| Compound | Symmetry | Functional | Result |
|---|---|---|---|
| Nb2MoGa2 | P4/mbm | r²SCAN | nearest-neighbour Ga–Ga distance 2.45 Å; Nb–Ga nearest-neighbor distance 2.58 Å; Mo–Ga nearest-neighbor distance 2.66 Å |
| MgB₄O₅(OH)₄·7H₂O | P1̄, #2 | r²SCAN+rVV10 | H–O nearest-neighbor distance 0.97 Å; B–O nearest-neighbor distance 1.37 Å; Mg–O nearest-neighbor distance 2.05 Å |
| C₁₂H₈N₂O₄Zn | Fdd2, #43 | r²SCAN+rVV10 | H–C nearest-neighbor distance 1.08 Å; C–O nearest-neighbor distance 1.25 Å; N–C nearest-neighbor distance 1.34 Å; nearest-neighbour C–C distance 1.39 Å; Zn–O nearest-neighbor distance 2.01 Å |
| NaBa₂AmO₆ | Fm3̄m, #225 | r²SCAN | Am–O nearest-neighbor distance 1.97 Å; Na–O nearest-neighbor distance 2.27 Å; Ba–O nearest-neighbor distance 3.00 Å |
| Ti₈FeSi₂ | Immm, #71 | r²SCAN | Ti–Fe nearest-neighbor distance 2.36 Å; Ti–Si nearest-neighbor distance 2.70 Å; nearest-neighbour Ti–Ti distance 2.75 Å |
| Ti₆MnAs₂ | P6̄2m, #189 | r²SCAN | Ti–Mn nearest-neighbor distance 2.43 Å; Ti–As nearest-neighbor distance 2.64 Å |
| Cu₇Ag | Fm3̄m, #225 | r²SCAN | Cu–Ag nearest-neighbor distance 2.59 Å; nearest-neighbour Cu–Cu distance 2.59 Å |
| Cs₂Fe₂Br₇ | Cm, #8 | r²SCAN+U+rVV10 | Fe–Br nearest-neighbor distance 2.35 Å; Cs–Br nearest-neighbor distance 3.66 Å |
| ZnMnAsO₆ | P3̄1c, #163 | r²SCAN+U | As–O nearest-neighbor distance 1.83 Å; Mn–O nearest-neighbor distance 1.88 Å; Zn–O nearest-neighbor distance 2.10 Å |
| Fr₃NpF₆ | C2/m, #12 | r²SCAN | Np–F nearest-neighbor distance 2.31 Å; Fr–F nearest-neighbor distance 2.98 Å |
| TlCdTeCl | P3m1 | r²SCAN+rVV10 | Cd–Cl nearest-neighbor distance 2.55 Å; Cd–Te nearest-neighbor distance 2.82 Å; Tl–Cl nearest-neighbor distance 3.09 Å |
| Ba₆RhPd | P3̄1c, #163 | r²SCAN | Ba–Rh nearest-neighbor distance 3.09 Å; Ba–Pd nearest-neighbor distance 3.21 Å |
| KUCl₆ | C2, #5 | r²SCAN+U | U–Cl nearest-neighbor distance 2.53 Å; K–Cl nearest-neighbor distance 3.12 Å |
| SrCu₄SbP₂ | P4/mmm, #123 | r²SCAN | Cu–P nearest-neighbor distance 2.29 Å; Cu–Sb nearest-neighbor distance 2.68 Å; Sr–P nearest-neighbor distance 3.22 Å |
| ScFe3Ge2 | P6/mmm | r²SCAN | Fe–Ge nearest-neighbor distance 2.45 Å; Sc–Ge nearest-neighbor distance 2.93 Å |
| GdScH2Br4 | P-6m2 | r²SCAN+rVV10 | Gd–H nearest-neighbor distance 2.15 Å; Sc–H nearest-neighbor distance 2.15 Å; Sc–Br nearest-neighbor distance 2.81 Å; Gd–Br nearest-neighbor distance 2.91 Å |
| C6Cl10 | P21/c | r²SCAN+rVV10 | nearest-neighbour C–C distance 1.35 Å; C–Cl nearest-neighbor distance 1.70 Å |
| alpha-lithium iron(III) phosphate | - | r²SCAN+U | P–O nearest-neighbor distance 1.51 Å; Fe–O nearest-neighbor distance 1.89 Å; Li–O nearest-neighbor distance 1.91 Å |
| KTl₃V₂Cl₉ | C2/m, #12 | r²SCAN+U+rVV10 | V–Cl nearest-neighbor distance 2.34 Å; K–Cl nearest-neighbor distance 2.97 Å; Tl–Cl nearest-neighbor distance 3.28 Å |
| AmSi₂O₂N₂ | P1, #1 | r²SCAN | Si–O nearest-neighbor distance 1.61 Å; Si–N nearest-neighbor distance 1.72 Å; Am–O nearest-neighbor distance 2.47 Å |
| C₇H₈CdN₄O₅S | P2₁, #4 | r²SCAN+rVV10 | O–H nearest-neighbor distance 0.98 Å; C–H nearest-neighbor distance 1.08 Å; C–N nearest-neighbor distance 1.30 Å; nearest-neighbour C–C distance 1.39 Å; O–S nearest-neighbor distance 1.46 Å; Cd–O nearest-neighbor distance 2.29 Å |
| CsBiSe₂ | R3̄m, #166 | r²SCAN+rVV10 | Bi–Se nearest-neighbor distance 2.97 Å; Cs–Se nearest-neighbor distance 3.56 Å |
| ZrNiPdSn | F4̄3m, #216 | r²SCAN | Ni–Sn nearest-neighbor distance 2.79 Å; Zr–Ni nearest-neighbor distance 2.79 Å; Zr–Pd nearest-neighbor distance 2.79 Å |
| RbLiNpSe₃ | Cmcm, #63 | r²SCAN+rVV10 | Li–Se nearest-neighbor distance 2.51 Å; Np–Se nearest-neighbor distance 2.84 Å; Rb–Se nearest-neighbor distance 3.44 Å |
| LaRh3 | P63/mmc | r²SCAN | nearest-neighbour Rh–Rh distance 2.64 Å; La–Rh nearest-neighbor distance 3.06 Å |
| CaLa₂Te₄ | P2/m, #10 | r²SCAN+rVV10 | Ca–Te nearest-neighbor distance 3.15 Å; La–Te nearest-neighbor distance 3.18 Å |
| Sr3TeO6 | R-3 | r²SCAN | Te–O nearest-neighbor distance 1.93 Å; Sr–O nearest-neighbor distance 2.42 Å |
| FrNiCoF6 | Imma | r²SCAN+U | Co–F nearest-neighbor distance 1.90 Å; Ni–F nearest-neighbor distance 1.97 Å; Fr–F nearest-neighbor distance 3.09 Å |
| Cs₂HgCd₂Se₄ | C2/m, #12 | r²SCAN+rVV10 | Cd–Se nearest-neighbor distance 2.63 Å; Hg–Se nearest-neighbor distance 2.81 Å; Cs–Se nearest-neighbor distance 3.58 Å |
| K₂SnTe₃ | Cmce, #64 | r²SCAN+rVV10 | Sn–Te nearest-neighbor distance 2.74 Å; K–Te nearest-neighbor distance 3.51 Å |
| Hf₃TiTe₈ | R3̄m, #166 | r²SCAN+rVV10 | Ti–Te nearest-neighbor distance 2.81 Å; Hf–Te nearest-neighbor distance 2.87 Å |
| α-ZnC₂O₄·2H₂O | - | r²SCAN+rVV10 | H–O nearest-neighbor distance 0.98 Å; C–O nearest-neighbor distance 1.25 Å; Zn–O nearest-neighbor distance 2.08 Å |